Computed values

[PET-MAD-S 1.6 (machine-learned potential)] ScGeTe [P4/nmm]: bulk elastic modulus = 66 GPa
[r2SCAN meta-GGA] Ba2GaTaO6 [P4/mmm]: bulk elastic modulus = 164 GPa